Q: What does r2SCAN shifted to the HSE06 gap give for Na2ZnSnO4 in P2/m, No. 10?
A: The onset of direct absorption at 1 per μm is 4.48 eV, the calculated onset above band gap is 1.09 eV, the onset of direct absorption at 10 per μm is 5.03 eV, the direct absorption at 589 nm is 0.00 per μm and the efficiency of an ideal solar cell 0.5 μm thick by direct absorption is 0.1 %.

Task: estimate the DFT-r2SCAN result for TiAuZnAl in Pmmm.
Answer: mean Bader basin volume (Ti) 11.0 Å³, mean Bader basin volume (Au) 24.8 Å³, mean Bader basin volume (Zn) 14.9 Å³ and mean Bader basin volume (Al) 11.9 Å³

Q: What does DFT-r2SCAN give for BaGaGe in P6_3/mmc, No. 194?
A: The quadrupole coupling size (Ge) is 21.8 MHz and the highest NQR line (Ge) is 3.63 MHz.

Task: estimate the r2SCAN+U result for Sr4NiRuO8 in Cmmm, No. 65.
Answer: states at the Fermi level per eV per atom of its element (Sr 4d) 0.009, states at the Fermi level per eV per atom of its element (Ni 3d) 0.070, states at the Fermi level per eV per atom of its element (Ru 4d) 0.35 and states at the Fermi level per eV per atom of its element (O 2p) 0.076

Q: What does DFT-r2SCAN give for Nb4Mn2Si5 in Ibam, No. 72?
A: The formation energy is -0.6 eV/atom.

Q: What does r2SCAN+U+rVV10 give for Rb3Mn2GeBr9 in P-3m1, No. 164?
A: The mean Bader basin volume (Rb) is 30.2 Å³, the mean Bader basin volume (Mn) is 11.9 Å³, the mean Bader basin volume (Ge) is 16.4 Å³ and the mean Bader basin volume (Br) is 37.3 Å³.

Task: estimate the r2SCAN + spin-orbit coupling result for C13H22O2 in Cc, No. 9.
Answer: valence spin splitting 0.00 meV and conduction spin splitting 0.00 meV

Task: estimate the DFT-r2SCAN result for La6FeIn2 in I4/mmm, No. 139.
Answer: shear modulus 20.2 GPa, Young's modulus 51.0 GPa, Poisson ratio 0.26, density 6.53 g/cm³, hydrostatic bulk modulus 35.3 GPa and universal anisotropy index 0.20

Q: What does DFT-r2SCAN give for MgIrSn4 in I4/mcm?
A: The states at the Fermi level per eV per atom of its element (Ir 5d) is 0.68, the states at the Fermi level per eV per atom of its element (Sn 5s) is 0.16 and the states at the Fermi level per eV per atom of its element (Sn 5p) is 0.27.

Q: What does DFT-r2SCAN give for Ba(NO2)2·H2O in P6_5, No. 170?
A: The electrons per atom (filled shells, O 2p) is 4.6 and the band centre from the valence band top (filled shells, O 2p) is -3.90 eV.

Q: What does DFT-r2SCAN give for tin(IV) pyrophosphate in P2_1/c, No. 14?
A: The hydrostatic bulk modulus is 43.5 GPa.

Task: estimate the r2SCAN+U result for NiTi2O5 in Cmcm, No. 63.
Answer: electrons per atom (filled shells, Ni 3d) 8.2, band centre from the valence band top (filled shells, Ni 3d) -2.72 eV, electrons per atom (filled shells, Ti 3d) 1.9, band centre from the valence band top (filled shells, Ti 3d) -3.84 eV, electrons per atom (filled shells, O 2p) 5.0 and band centre from the valence band top (filled shells, O 2p) -3.16 eV